r2SCAN+rVV10 predicts that the copper gold indium telluride CuAu₂InTe₄ in I4̄2m has a principal EFG component Vzz at the Au site of -4.43 ×10²¹ V/m² and an Au quadrupolar asymmetry parameter ηQ of 0.00.
r2SCAN gives Ca3Pt2Sn4 in C2/m a principal EFG component Vzz at the Pt site of 16.3 ×10²¹ V/m² and a Pt quadrupolar asymmetry parameter ηQ of 0.15.
r2SCAN gives Sc4PtZnGa2 in R-3m a principal EFG component Vzz at the Pt site of 7.34 ×10²¹ V/m² and a Pt quadrupolar asymmetry parameter ηQ of 0.00.
r2SCAN predicts that the La-Ni-Ir compound LaNi₃Ir₂ in Cmmm has a principal EFG component Vzz at the Ir site of -22.8 ×10²¹ V/m² and an Ir quadrupolar asymmetry parameter ηQ of 0.44.
r2SCAN gives the scandium platinum silicide ScPtSi₃ in P2/m a principal EFG component Vzz at the Pt site of -14.2 ×10²¹ V/m² and a Pt quadrupolar asymmetry parameter ηQ of 0.22.
r2SCAN+rVV10 gives C18H16AuCl2N2P in P-1 a principal EFG component Vzz at the Au site of -57.1 ×10²¹ V/m², an Au quadrupolar asymmetry parameter ηQ of 0.13, an absolute value of the nuclear quadrupole coupling constant of gold of 755 MHz and a highest nuclear quadrupole resonance frequency of gold of 378 MHz.
r2SCAN gives the Ca-Ag-Au compound Ca₂Ag₃Au in Cm a principal EFG component Vzz at the Au site of 16.0 ×10²¹ V/m², an Au quadrupolar asymmetry parameter ηQ of 0.41, an absolute value of the nuclear quadrupole coupling constant of gold of 212 MHz and a highest nuclear quadrupole resonance frequency of gold of 109 MHz.
r2SCAN gives La3AuSiS7 in P63 a principal EFG component Vzz at the Au site of 35.7 ×10²¹ V/m² and an Au quadrupolar asymmetry parameter ηQ of 0.00.
r2SCAN gives the sodium barium osmium oxide Na₂BaOsO₅ in Immm a principal EFG component Vzz at the Os site of 4.73 ×10²¹ V/m², an Os quadrupolar asymmetry parameter ηQ of 0.06, an absolute value of the nuclear quadrupole coupling constant of osmium of 98.4 MHz and a highest nuclear quadrupole resonance frequency of osmium of 49.2 MHz.
r2SCAN gives the Mg-Ni-Pt compound MgNiPt₂ in Cmmm a principal EFG component Vzz at the Pt site of 17.0 ×10²¹ V/m² and a Pt quadrupolar asymmetry parameter ηQ of 0.30.
r2SCAN predicts that the La-Mg-Pt-Zn compound LaMgPtZn₂ in Imm2 has a principal EFG component Vzz at the Pt site of -27.0 ×10²¹ V/m² and a Pt quadrupolar asymmetry parameter ηQ of 0.51.
r2SCAN predicts that stannite Cu₂HgGeS₄ in I4̄2m has a principal EFG component Vzz at the Hg site of 11.3 ×10²¹ V/m² and a Hg quadrupolar asymmetry parameter ηQ of 0.00.
r2SCAN+rVV10 predicts that the Ba-Rh-Pt compound Ba₆RhPt in Amm2 has a principal EFG component Vzz at the Rh site of -4.88 ×10²¹ V/m², a Rh quadrupolar asymmetry parameter ηQ of 0.35, a principal EFG component Vzz at the Pt site of -23.3 ×10²¹ V/m² and a Pt quadrupolar asymmetry parameter ηQ of 0.35.
r2SCAN gives the platinum iridium oxide PtIrO₄ in I4₁md a principal EFG component Vzz at the Ir site of 21.3 ×10²¹ V/m², an Ir quadrupolar asymmetry parameter ηQ of 0.70, an absolute value of the nuclear quadrupole coupling constant of iridium of 421 MHz and a highest nuclear quadrupole resonance frequency of iridium of 227 MHz.
r2SCAN predicts that the Sr-Pt-Ga compound Sr₃Pt₂Ga₄ in C2/m has a principal EFG component Vzz at the Pt site of -16.6 ×10²¹ V/m² and a Pt quadrupolar asymmetry parameter ηQ of 0.63.
r2SCAN predicts that HgZn(SeCN)₄ in I4̄ has a principal EFG component Vzz at the C site of -3.83 ×10²¹ V/m².
r2SCAN+rVV10 gives the rubidium magnesium mercury iodide Rb₂MgHgI₆ in P1 a principal EFG component Vzz at the Hg site of 25.5 ×10²¹ V/m² and a Hg quadrupolar asymmetry parameter ηQ of 0.72.
r2SCAN predicts that the yttrium platinum zinc boride Y₂Pt₆ZnB in R3̄m has a principal EFG component Vzz at the Pt site of -26.6 ×10²¹ V/m² and a Pt quadrupolar asymmetry parameter ηQ of 0.04.
r2SCAN predicts that BaHg4F12 in Im-3m has a principal EFG component Vzz at the Hg site of -8.89 ×10²¹ V/m², a Hg quadrupolar asymmetry parameter ηQ of 0.00, an absolute value of the nuclear quadrupole coupling constant of mercury of 83.2 MHz and a highest nuclear quadrupole resonance frequency of mercury of 41.6 MHz.
r2SCAN+rVV10 predicts that the lanthanum iridium telluride La₄IrTe₃ in P2/c has a principal EFG component Vzz at the Ir site of 36.0 ×10²¹ V/m², an Ir quadrupolar asymmetry parameter ηQ of 0.13, an absolute value of the nuclear quadrupole coupling constant of iridium of 711 MHz and a highest nuclear quadrupole resonance frequency of iridium of 356 MHz.
r2SCAN predicts that the sodium actinium osmium oxide NaAc₂OsO₆ in P2₁/c has a principal EFG component Vzz at the Os site of 2.09 ×10²¹ V/m², an Os quadrupolar asymmetry parameter ηQ of 0.68, an absolute value of the nuclear quadrupole coupling constant of osmium of 43.5 MHz and a highest nuclear quadrupole resonance frequency of osmium of 23.4 MHz.
r2SCAN predicts that the lutetium mercury oxide Lu₂HgO₄ in C2/m has a principal EFG component Vzz at the Hg site of -61.8 ×10²¹ V/m², a Hg quadrupolar asymmetry parameter ηQ of 0.19, an absolute value of the nuclear quadrupole coupling constant of mercury of 578 MHz and a highest nuclear quadrupole resonance frequency of mercury of 291 MHz.
r2SCAN gives the Mg-Zr-Ir compound MgZrIr₂ in P4/mmm a principal EFG component Vzz at the Ir site of -14.9 ×10²¹ V/m², an Ir quadrupolar asymmetry parameter ηQ of 0.00, an absolute value of the nuclear quadrupole coupling constant of iridium of 295 MHz and a highest nuclear quadrupole resonance frequency of iridium of 147 MHz.
r2SCAN gives the praseodymium iridium oxide Pr₂Ir₂O₇ in Fd3̄m a principal EFG component Vzz at the Ir site of -12.0 ×10²¹ V/m², an Ir quadrupolar asymmetry parameter ηQ of 0.09, an absolute value of the nuclear quadrupole coupling constant of iridium of 236 MHz and a highest nuclear quadrupole resonance frequency of iridium of 118 MHz.
r2SCAN predicts that the Nb-Pt-Cu compound NbPtCu in P6̄m2 has a principal EFG component Vzz at the Nb site of 1.26 ×10²¹ V/m², a principal EFG component Vzz at the Pt site of 2.31 ×10²¹ V/m² and a Pt quadrupolar asymmetry parameter ηQ of 0.00.
r2SCAN gives La5Rh in C2/m a principal EFG component Vzz at the Rh site of -18.3 ×10²¹ V/m² and a Rh quadrupolar asymmetry parameter ηQ of 0.02.
r2SCAN predicts that the Co-Pd-Pt compound CoPd₂Pt in P4mm has a principal EFG component Vzz at the Pt site of 5.46 ×10²¹ V/m² and a Pt quadrupolar asymmetry parameter ηQ of 0.00.
r2SCAN gives the Pt-Cu-Zn compound PtCu₂Zn in P4/mmm a principal EFG component Vzz at the Pt site of -10.8 ×10²¹ V/m² and a Pt quadrupolar asymmetry parameter ηQ of 0.00.
r2SCAN+rVV10 gives AuSnSbTe3 in P21/m a principal EFG component Vzz at the Au site of -9.09 ×10²¹ V/m², an Au quadrupolar asymmetry parameter ηQ of 0.96, an absolute value of the nuclear quadrupole coupling constant of gold of 120 MHz and a highest nuclear quadrupole resonance frequency of gold of 68.7 MHz.
r2SCAN predicts that the rubidium lead mercury oxide Rb₂PbHgO₄ in C2 has a principal EFG component Vzz at the Hg site of -51.9 ×10²¹ V/m², a Hg quadrupolar asymmetry parameter ηQ of 0.01, an absolute value of the nuclear quadrupole coupling constant of mercury of 486 MHz and a highest nuclear quadrupole resonance frequency of mercury of 243 MHz.
r2SCAN predicts that La4PtCu3 in Pmm2 has a principal EFG component Vzz at the Pt site of 17.7 ×10²¹ V/m² and a Pt quadrupolar asymmetry parameter ηQ of 0.91.
r2SCAN gives Cu₂HgGeSe₂S₂ in Fmm2 a principal EFG component Vzz at the Hg site of 10.2 ×10²¹ V/m² and a Hg quadrupolar asymmetry parameter ηQ of 0.84.